Relaxed structures from a DFT study of Ga on Ge's site at the 90° Shockley partial in Ge (Fd-3m)

They can include metastable forms and reference structures, such as a clean host or a free molecule. Learned potentials proposed many of the starting structures, and made any amorphous part.

The defect in the dipole's cell (GaGe575, charge +1), relaxed in r2SCAN:
576
Lattice="19.6666 -19.7399 -0.006 21.9507 19.7399 -0.0039 0 0 16.0607" pbc="T T T"
Ge 24.1 -13.555 0.042
Ge 19.49 -12.737 0.04
Ge 26.37 -12.687 0.03
Ge 12.451 -10.282 0.037
Ge 19.458 -10.271 -0.006
Ge 14.789 -9.449 0
Ge 32.072 6.047 0.049
Ge 27.415 9.465 -0.004
Ge 22.75 10.283 -0.005
Ge 29.755 10.294 0.034
Ge 15.836 12.7 0.032
Ge 22.715 12.75 0.042
Ge 18.104 13.569 0.043
Ge 21.932 -16.853 0.105
Ge 17.282 -16.021 0.096
Ge 17.177 -13.557 0.051
Ge 7.801 -6.942 0.058
Ge 10.132 -6.039 0.053
Ge 10.121 -3.517 0.075
Ge 33.171 -3.021 0.102
Ge 5.279 -2.867 0.12
Ge 36.924 2.878 0.111
Ge 9.039 3.029 0.12
Ge 32.079 3.524 0.069
Ge 4.538 3.728 0.106
Ge 34.403 6.953 0.052
Ge 25.028 13.569 0.051
Ge 17.999 16.027 0.102
Ge 24.921 16.033 0.099
Ge 20.272 16.866 0.107
Ge 39.62 -0.409 0.2
Ge 2.584 0.423 0.208
Ge 4.939 -0.406 0.274
Ge 37.264 0.417 0.269
Ge 32.713 -0.646 0.533
Ge 9.486 0.652 0.553
Ge 30.375 -0.61 1.511
Ge 11.862 0.666 1.493
Ge 29.906 -2.999 1.843
Ge 16.447 -0.414 1.762
Ge 23.399 -0.398 1.813
Ge 18.806 0.412 1.822
Ge 25.759 0.412 1.773
Ge 29.774 -10.222 1.935
Ge 32.085 -7.088 1.93
Ge 25.23 -6.979 1.939
Ge 20.659 -6.161 1.939
Ge 27.53 -6.17 1.913
Ge 20.776 -3.695 1.896
Ge 27.597 -3.728 1.878
Ge 13.73 -3.629 1.9
Ge 16.131 -2.864 1.891
Ge 23.107 -2.854 1.885
Ge 19.104 2.867 1.886
Ge 26.091 2.867 1.89
Ge 12.308 3.048 1.863
Ge 28.495 3.646 1.913
Ge 21.436 3.706 1.895
Ge 14.621 3.753 1.875
Ge 14.681 6.194 1.92
Ge 21.55 6.172 1.942
Ge 16.982 6.996 1.94
Ge 10.12 7.103 1.938
Ge 12.433 10.238 1.941
Ge 22.951 -12.73 2.042
Ge 15.965 -10.271 2.012
Ge 22.913 -10.27 1.994
Ge 18.294 -9.454 1.996
Ge 11.287 -9.419 2.045
Ge 25.205 -9.428 1.98
Ge 18.331 -6.986 1.952
Ge 11.303 -6.911 2.047
Ge 34.359 -6.245 2.038
Ge 13.661 -6.114 1.96
Ge 28.544 6.128 1.951
Ge 7.848 6.258 2.05
Ge 30.903 6.926 2.043
Ge 23.879 6.996 1.95
Ge 17.003 9.445 1.984
Ge 30.92 9.434 2.042
Ge 23.913 9.465 1.998
Ge 19.294 10.285 1.996
Ge 26.241 10.283 2.01
Ge 19.254 12.746 2.046
Ge 18.472 -16.846 2.112
Ge 20.767 -16.019 2.104
Ge 13.663 -13.587 2.07
Ge 20.656 -13.559 2.054
Ge 15.987 -12.746 2.052
Ge 6.59 -6.143 2.072
Ge 34.294 -3.814 2.101
Ge 6.51 -3.668 2.113
Ge 36.516 -2.882 2.113
Ge 8.829 -2.767 2.122
Ge 33.367 2.772 2.121
Ge 5.686 2.898 2.124
Ge 35.687 3.675 2.102
Ge 7.91 3.826 2.115
Ge 26.216 12.758 2.053
Ge 21.549 13.572 2.055
Ge 21.437 16.033 2.107
Ge 23.731 16.859 2.115
Ge 1.468 -0.414 2.21
Ge 40.737 0.428 2.201
Ge 36.147 -0.429 2.301
Ge 6.05 0.444 2.305
Ge 8.43 -0.324 2.49
Ge 33.761 0.323 2.485
Ge 12.928 -0.313 3.574
Ga 29.292 0.344 3.56
Ge 26.921 -0.409 3.737
Ge 15.325 0.424 3.745
Ge 19.931 -0.415 3.836
Ge 22.283 0.425 3.833
Ge 28.628 -9.438 3.944
Ge 28.629 -7.019 3.924
Ge 30.944 -6.31 3.923
Ge 24.109 -6.144 3.94
Ge 30.938 -3.908 3.879
Ge 17.283 -3.695 3.905
Ge 24.223 -3.685 3.895
Ge 19.641 -2.872 3.9
Ge 12.559 -2.762 3.899
Ge 26.528 -2.84 3.87
Ge 29.663 2.758 3.903
Ge 15.672 2.87 3.875
Ge 22.575 2.883 3.899
Ge 17.99 3.694 3.896
Ge 24.935 3.703 3.899
Ge 11.258 3.932 3.896
Ge 18.096 6.156 3.943
Ge 11.261 6.334 3.933
Ge 13.578 7.035 3.931
Ge 26.369 -12.687 4.045
Ge 19.456 -10.272 4.009
Ge 26.336 -10.251 3.993
Ge 14.792 -9.444 4.015
Ge 21.767 -9.446 3.996
Ge 14.824 -6.96 3.972
Ge 21.801 -6.983 3.952
Ge 17.176 -6.163 3.954
Ge 25.037 6.173 3.953
Ge 20.407 6.993 3.953
Ge 27.389 6.975 3.967
Ge 13.579 9.455 3.951
Ge 20.439 9.458 3.999
Ge 27.417 9.46 4.013
Ge 15.871 10.265 3.995
Ge 22.75 10.283 4.01
Ge 29.755 10.293 4.049
Ge 15.835 12.701 4.047
Ge 21.932 -16.853 4.12
Ge 17.281 -16.021 4.111
Ge 17.177 -13.557 4.066
Ge 24.1 -13.555 4.057
Ge 19.489 -12.737 4.055
Ge 12.456 -10.275 4.052
Ge 7.801 -6.943 4.074
Ge 10.132 -6.04 4.068
Ge 10.121 -3.518 4.09
Ge 33.163 -3.016 4.118
Ge 5.279 -2.867 4.135
Ge 36.923 2.879 4.124
Ge 9.039 3.03 4.135
Ge 32.072 3.55 4.079
Ge 4.538 3.728 4.121
Ge 32.083 6.061 4.062
Ge 34.408 6.964 4.067
Ge 22.715 12.749 4.057
Ge 18.104 13.57 4.059
Ge 25.028 13.569 4.066
Ge 17.997 16.028 4.116
Ge 24.921 16.034 4.114
Ge 20.271 16.866 4.123
Ge 39.621 -0.409 4.216
Ge 2.584 0.423 4.223
Ge 4.939 -0.406 4.289
Ge 37.266 0.418 4.282
Ge 32.697 -0.645 4.566
Ge 9.486 0.652 4.568
Ge 30.307 -0.664 5.483
Ge 11.862 0.666 5.508
Ge 25.764 0.413 5.749
Ge 16.447 -0.414 5.777
Ge 23.405 -0.397 5.84
Ge 18.807 0.412 5.837
Ge 29.774 -10.222 5.949
Ge 32.083 -7.085 5.943
Ge 27.526 -6.175 5.927
Ge 20.777 -3.695 5.913
Ge 27.592 -3.734 5.879
Ge 13.73 -3.629 5.915
Ge 29.909 -3.034 5.881
Ge 16.131 -2.864 5.906
Ge 23.108 -2.853 5.897
Ge 19.104 2.866 5.901
Ge 26.091 2.867 5.899
Ge 12.308 3.048 5.878
Ge 21.437 3.706 5.908
Ge 28.491 3.653 5.892
Ge 14.621 3.753 5.89
Ge 14.681 6.193 5.934
Ge 15.966 -10.269 6.027
Ge 22.912 -10.272 6.009
Ge 18.295 -9.453 6.012
Ge 25.204 -9.431 5.995
Ge 18.332 -6.985 5.967
Ge 25.227 -6.983 5.952
Ge 20.66 -6.16 5.955
Ge 13.661 -6.114 5.975
Ge 28.544 6.131 5.978
Ge 21.55 6.172 5.957
Ge 16.982 6.996 5.955
Ge 23.879 6.996 5.964
Ge 10.12 7.103 5.953
Ge 17.003 9.444 5.999
Ge 23.913 9.465 6.013
Ge 12.432 10.24 5.955
Ge 19.294 10.285 6.011
Ge 26.241 10.283 6.025
Ge 18.472 -16.846 6.127
Ge 20.767 -16.019 6.119
Ge 13.665 -13.584 6.083
Ge 20.655 -13.559 6.069
Ge 15.989 -12.744 6.068
Ge 22.951 -12.731 6.058
Ge 11.288 -9.419 6.06
Ge 11.303 -6.91 6.063
Ge 34.358 -6.243 6.054
Ge 6.591 -6.143 6.087
Ge 34.29 -3.81 6.114
Ge 6.51 -3.668 6.128
Ge 36.514 -2.881 6.128
Ge 8.829 -2.767 6.138
Ge 33.371 2.784 6.12
Ge 5.686 2.898 6.139
Ge 35.692 3.679 6.117
Ge 7.91 3.826 6.13
Ge 7.848 6.259 6.064
Ge 30.904 6.926 6.055
Ge 30.92 9.434 6.059
Ge 19.254 12.745 6.06
Ge 26.216 12.758 6.068
Ge 21.549 13.572 6.07
Ge 21.437 16.033 6.122
Ge 23.732 16.859 6.13
Ge 1.468 -0.414 6.225
Ge 40.738 0.428 6.216
Ge 36.154 -0.426 6.315
Ge 6.05 0.444 6.32
Ge 8.43 -0.324 6.505
Ge 33.772 0.338 6.486
Ge 12.928 -0.313 7.589
Ge 29.294 0.31 7.574
Ge 26.886 -0.405 7.744
Ge 15.326 0.424 7.76
Ge 22.276 0.427 7.848
Ge 28.628 -7.022 7.938
Ge 30.946 -6.327 7.945
Ge 30.946 -3.929 7.908
Ge 17.282 -3.697 7.921
Ge 24.224 -3.679 7.909
Ge 19.64 -2.873 7.915
Ge 26.541 -2.854 7.881
Ge 12.559 -2.762 7.915
Ge 19.926 -0.416 7.852
Ge 29.643 2.768 7.898
Ge 15.672 2.87 7.89
Ge 22.573 2.884 7.914
Ge 17.99 3.694 7.911
Ge 24.934 3.704 7.908
Ge 11.258 3.932 7.911
Ge 11.261 6.334 7.949
Ge 13.578 7.035 7.946
Ge 19.458 -10.271 8.025
Ge 26.336 -10.252 8.008
Ge 14.79 -9.448 8.03
Ge 21.769 -9.445 8.011
Ge 28.627 -9.441 7.959
Ge 14.822 -6.963 7.987
Ge 21.804 -6.98 7.967
Ge 17.174 -6.165 7.97
Ge 24.113 -6.142 7.954
Ge 18.097 6.156 7.958
Ge 25.036 6.174 7.968
Ge 20.407 6.993 7.967
Ge 27.385 6.983 7.985
Ge 13.578 9.455 7.965
Ge 20.439 9.458 8.014
Ge 27.415 9.466 8.031
Ge 15.871 10.265 8.01
Ge 22.75 10.283 8.024
Ge 21.932 -16.853 8.135
Ge 17.283 -16.02 8.126
Ge 17.178 -13.556 8.081
Ge 24.1 -13.556 8.072
Ge 19.491 -12.736 8.07
Ge 26.369 -12.688 8.06
Ge 12.452 -10.281 8.067
Ge 7.801 -6.942 8.089
Ge 10.132 -6.039 8.083
Ge 10.121 -3.517 8.106
Ge 33.162 -3.016 8.135
Ge 5.279 -2.867 8.15
Ge 36.925 2.88 8.138
Ge 9.039 3.03 8.15
Ge 32.081 3.527 8.093
Ge 4.538 3.728 8.136
Ge 32.073 6.05 8.075
Ge 34.404 6.954 8.081
Ge 29.755 10.295 8.064
Ge 15.836 12.701 8.061
Ge 22.716 12.749 8.072
Ge 18.104 13.57 8.073
Ge 25.028 13.569 8.081
Ge 17.998 16.027 8.129
Ge 24.921 16.033 8.129
Ge 20.272 16.866 8.137
Ge 39.623 -0.409 8.232
Ge 2.585 0.423 8.239
Ge 4.939 -0.406 8.304
Ge 37.269 0.419 8.298
Ge 32.716 -0.635 8.567
Ge 9.485 0.652 8.583
Ge 30.339 -0.649 9.519
Ge 11.861 0.666 9.523
Ge 16.445 -0.414 9.793
Ge 23.403 -0.399 9.849
Ge 25.764 0.424 9.779
Ge 27.528 -6.178 9.942
Ge 20.777 -3.695 9.927
Ge 27.588 -3.737 9.9
Ge 13.729 -3.63 9.931
Ge 29.902 -3.033 9.888
Ge 16.13 -2.864 9.921
Ge 23.109 -2.854 9.913
Ge 18.804 0.412 9.853
Ge 19.103 2.867 9.916
Ge 26.079 2.875 9.915
Ge 12.308 3.048 9.894
Ge 28.482 3.64 9.917
Ge 21.436 3.707 9.924
Ge 14.621 3.753 9.905
Ge 14.681 6.193 9.949
Ge 15.966 -10.27 10.042
Ge 22.913 -10.271 10.024
Ge 29.774 -10.223 9.965
Ge 18.295 -9.454 10.027
Ge 25.205 -9.43 10.011
Ge 32.088 -7.094 9.962
Ge 18.331 -6.986 9.982
Ge 25.228 -6.982 9.968
Ge 20.66 -6.161 9.97
Ge 13.66 -6.115 9.99
Ge 28.545 6.126 9.986
Ge 21.549 6.173 9.972
Ge 16.982 6.996 9.969
Ge 23.878 6.997 9.979
Ge 10.12 7.102 9.968
Ge 17.003 9.444 10.013
Ge 23.913 9.466 10.028
Ge 12.435 10.233 9.973
Ge 19.294 10.285 10.025
Ge 26.24 10.286 10.042
Ge 18.473 -16.846 10.142
Ge 20.768 -16.019 10.134
Ge 13.663 -13.585 10.098
Ge 20.656 -13.559 10.084
Ge 15.989 -12.745 10.082
Ge 22.951 -12.731 10.073
Ge 11.287 -9.421 10.075
Ge 11.303 -6.912 10.078
Ge 34.359 -6.244 10.068
Ge 6.59 -6.143 10.102
Ge 34.293 -3.81 10.13
Ge 6.509 -3.667 10.144
Ge 36.518 -2.884 10.143
Ge 33.375 2.777 10.142
Ge 35.694 3.678 10.132
Ge 7.91 3.825 10.146
Ge 7.848 6.258 10.08
Ge 30.903 6.922 10.071
Ge 30.919 9.432 10.073
Ge 19.255 12.745 10.075
Ge 26.215 12.76 10.084
Ge 21.55 13.571 10.085
Ge 21.438 16.033 10.136
Ge 23.732 16.859 10.145
Ge 8.829 -2.766 10.153
Ge 1.47 -0.414 10.241
Ge 40.74 0.428 10.232
Ge 5.686 2.897 10.155
Ge 36.156 -0.43 10.329
Ge 6.05 0.444 10.335
Ge 8.43 -0.324 10.521
Ge 33.773 0.333 10.507
Ge 12.925 -0.313 11.604
Ge 29.28 0.323 11.597
Ge 26.88 -0.408 11.768
Ge 15.322 0.424 11.775
Ge 30.947 -3.919 11.921
Ge 17.282 -3.697 11.936
Ge 24.222 -3.679 11.926
Ge 19.64 -2.873 11.93
Ge 26.54 -2.857 11.902
Ge 12.558 -2.762 11.93
Ge 19.928 -0.416 11.866
Ge 22.282 0.427 11.864
Ge 29.644 2.775 11.923
Ge 15.671 2.87 11.905
Ge 22.57 2.885 11.93
Ge 17.989 3.694 11.926
Ge 24.93 3.707 11.93
Ge 11.258 3.931 11.927
Ge 19.458 -10.271 12.04
Ge 26.337 -10.251 12.023
Ge 14.79 -9.449 12.045
Ge 21.769 -9.445 12.026
Ge 28.628 -9.44 11.975
Ge 14.822 -6.964 12.003
Ge 21.803 -6.98 11.983
Ge 28.629 -7.02 11.955
Ge 30.946 -6.321 11.955
Ge 17.174 -6.165 11.985
Ge 24.113 -6.142 11.97
Ge 18.096 6.156 11.974
Ge 25.034 6.176 11.984
Ge 11.262 6.333 11.964
Ge 13.579 7.032 11.962
Ge 20.406 6.994 11.983
Ge 27.386 6.976 11.998
Ge 13.58 9.451 11.982
Ge 20.438 9.458 12.029
Ge 27.416 9.461 12.044
Ge 15.872 10.263 12.024
Ge 22.75 10.283 12.04
Ge 17.283 -16.02 12.141
Ge 17.177 -13.556 12.096
Ge 24.101 -13.556 12.087
Ge 19.49 -12.736 12.085
Ge 26.37 -12.688 12.076
Ge 12.451 -10.282 12.082
Ge 7.8 -6.943 12.104
Ge 10.132 -6.04 12.098
Ge 10.12 -3.518 12.121
Ge 32.085 3.527 12.112
Ge 32.072 6.05 12.093
Ge 34.404 6.954 12.097
Ge 29.754 10.293 12.08
Ge 15.837 12.7 12.075
Ge 22.715 12.75 12.087
Ge 18.105 13.569 12.088
Ge 25.027 13.572 12.097
Ge 18 16.026 12.146
Ge 24.921 16.035 12.144
Ge 21.932 -16.853 12.151
Ge 33.167 -3.017 12.151
Ge 5.279 -2.867 12.165
Ge 39.623 -0.41 12.245
Ge 36.925 2.879 12.155
Ge 9.039 3.03 12.165
Ge 4.539 3.728 12.151
Ge 20.273 16.865 12.152
Ge 4.939 -0.406 12.32
Ge 2.585 0.423 12.254
Ge 37.268 0.418 12.313
Ge 32.719 -0.638 12.586
Ge 9.485 0.652 12.598
Ge 30.341 -0.65 13.527
Ge 11.861 0.666 13.538
Ge 16.444 -0.414 13.806
Ge 25.767 0.423 13.807
Ge 20.776 -3.695 13.943
Ge 27.59 -3.736 13.92
Ge 13.729 -3.63 13.945
Ge 29.904 -3.033 13.905
Ge 16.13 -2.864 13.936
Ge 23.108 -2.854 13.931
Ge 23.404 -0.398 13.867
Ge 18.802 0.413 13.865
Ge 19.103 2.867 13.932
Ge 26.08 2.875 13.934
Ge 12.308 3.047 13.909
Ge 28.481 3.64 13.943
Ge 21.435 3.707 13.941
Ge 14.621 3.752 13.921
Ge 22.913 -10.271 14.039
Ge 29.774 -10.223 13.981
Ge 18.294 -9.454 14.042
Ge 25.205 -9.43 14.026
Ge 32.087 -7.09 13.975
Ge 18.331 -6.986 13.998
Ge 25.228 -6.981 13.984
Ge 20.66 -6.16 13.985
Ge 27.529 -6.177 13.959
Ge 13.66 -6.115 14.005
Ge 28.544 6.126 14.003
Ge 14.681 6.192 13.966
Ge 21.549 6.173 13.987
Ge 16.982 6.996 13.985
Ge 23.878 6.996 13.996
Ge 10.12 7.102 13.983
Ge 17.003 9.444 14.029
Ge 23.913 9.466 14.043
Ge 12.434 10.235 13.986
Ge 19.294 10.285 14.041
Ge 20.767 -16.019 14.149
Ge 13.663 -13.586 14.115
Ge 20.656 -13.559 14.099
Ge 15.988 -12.745 14.098
Ge 22.951 -12.731 14.088
Ge 15.966 -10.27 14.058
Ge 11.287 -9.422 14.091
Ge 11.302 -6.912 14.093
Ge 34.361 -6.248 14.081
Ge 6.59 -6.143 14.117
Ge 34.297 -3.816 14.145
Ge 35.694 3.678 14.148
Ge 7.848 6.258 14.095
Ge 30.903 6.922 14.089
Ge 30.919 9.432 14.088
Ge 26.24 10.286 14.054
Ge 19.255 12.745 14.091
Ge 26.215 12.76 14.098
Ge 21.55 13.572 14.101
Ge 18.472 -16.846 14.158
Ge 6.509 -3.667 14.159
Ge 36.519 -2.885 14.158
Ge 8.828 -2.766 14.168
Ge 40.737 0.428 14.247
Ge 33.375 2.775 14.162
Ge 5.686 2.898 14.17
Ge 7.91 3.826 14.161
Ge 21.438 16.033 14.152
Ge 23.732 16.859 14.161
Ge 1.468 -0.414 14.255
Ge 36.156 -0.431 14.343
Ge 6.05 0.444 14.351
Ge 8.43 -0.324 14.536
Ge 33.776 0.331 14.527
Ge 12.927 -0.313 15.62
Ge 29.3 0.307 15.62
Ge 26.889 -0.405 15.794
Ge 15.325 0.423 15.791
Ge 30.949 -3.92 15.939
Ge 24.224 -3.679 15.943
Ge 19.639 -2.873 15.945
Ge 26.541 -2.854 15.921
Ge 12.559 -2.762 15.945
Ge 19.923 -0.416 15.878
Ge 22.273 0.427 15.877
Ge 29.641 2.765 15.945
Ge 15.672 2.87 15.921
Ge 22.573 2.884 15.946
Ge 17.99 3.694 15.942
Ge 11.258 3.932 15.942
Ge 26.336 -10.251 16.039
Ge 21.769 -9.445 16.041
Ge 28.628 -9.439 15.99
Ge 14.822 -6.964 16.017
Ge 21.804 -6.98 15.998
Ge 28.629 -7.019 15.972
Ge 30.947 -6.32 15.969
Ge 17.174 -6.165 16
Ge 24.114 -6.141 15.986
Ge 17.281 -3.697 15.95
Ge 24.934 3.704 15.952
Ge 18.096 6.156 15.989
Ge 25.036 6.174 15.999
Ge 11.261 6.334 15.979
Ge 13.578 7.034 15.977
Ge 20.406 6.993 15.999
Ge 27.385 6.982 16.013
Ge 13.579 9.454 15.997
Ge 20.439 9.458 16.045
Ge 15.871 10.264 16.04
